DFT results

compound	symmetry	case	method	remark	surface formation energy [J/m2]
TiVGe2Si2	F222, #22	(110) surface, 4.1 Å film	DFT-LDA	doubtful: it includes the strain energy of another functional's geometry	1.56
TiTaO4	I41md, #109	(110) surface, 9.5 Å film	PET-OMat-S (machine-learned potential)	-	0.88
CoRu	P4/mmm	(110) surface, 10.8 Å film	MACE-MPA-0 (machine-learned potential)	-	2.47
K2MoCl6	Fm-3m	(111) surface, 22.5 Å film	revPBE	doubtful: it includes the strain energy of another functional's geometry	0.02
L12 MgAg3	-	(111) surface, 9.4 Å film	EAM (force field)	-	0.74
BaLaGaO4	I4mm, #107	(100) surface, 6.0 Å film	optB88-vdW	doubtful: it includes the strain energy of another functional's geometry	1.31
WGeSi	I4mm, #107	(100) surface, 4.9 Å film	GGA-PBE	doubtful: it includes the strain energy of another functional's geometry	2.13
TaNbCTe	Imm2, #44	(100) surface, 4.8 Å film	vdW-DF-cx	doubtful: it includes the strain energy of another functional's geometry	1.49
VTaNbC3	Imm2, #44	(010) surface, 6.6 Å film	GGA-PBE	-	1.37
Ga2AlAs3	Imm2, #44	(100) surface, 10.1 Å film	GGA-PBEsol	-	0.74
Ni2SSe	P-6m2, #187	(11-20) surface, 3.5 Å film	GGA-PBEsol	-	0.29
TaW	Cmmm, #65	(100) surface, 9.6 Å film	PW91	doubtful: it includes the strain energy of another functional's geometry	3.44
CuCrS2 (copper chromium disulfide)	R3m, #160	(11-20) surface, 5.2 Å film	GGA-PBE	doubtful: it includes the strain energy of another functional's geometry	0.71
Fe3Ni2	C2/m	(100) surface, 5.7 Å film	MACE-MPA-0 (machine-learned potential)	-	2.15
NbVN2	P3m1, #156	(11-20) surface, 4.7 Å film	WC	doubtful: it includes the strain energy of another functional's geometry	1.60
CdSb-type zinc monoarsenide	-	(100) surface, 8.6 Å film	PBEsol+U	doubtful: it includes the strain energy of another functional's geometry	0.65
RuTi	Pm-3m, #221	(110) surface, 10.7 Å film	GGA-PBEsol	doubtful: it includes the strain energy of another functional's geometry	2.85
PbSnSSe	R3m, #160	(11-20) surface, 6.3 Å film	PET-OMat-S (machine-learned potential)	-	0.38
ZrTiN2	P4/mmm, #123	(110) surface, 8.9 Å film	PET-OMAD-S (machine-learned potential)	-	1.28
Mg2Ge3O8	C2/m, #12	(100) surface, 14.6 Å film	PBE+D3(BJ)	doubtful: it includes the strain energy of another functional's geometry	1.26
Mg4Se3Te	Cm	(010) surface, 10.8 Å film	GGA-PBEsol	-	0.41
YCd2	P6/mmm, #191	(11-20) surface, 12.4 Å film	PET-OMat-S (machine-learned potential)	-	0.93
Mg4Sb2O	I4/mmm, #139	(001) surface, 21.6 Å film	vdW-DF	doubtful: it includes the strain energy of another functional's geometry	0.46
face-centered cubic ruthenium	-	(111) surface, 19.6 Å film	CHGNet 0.3.0 (machine-learned potential)	-	1.62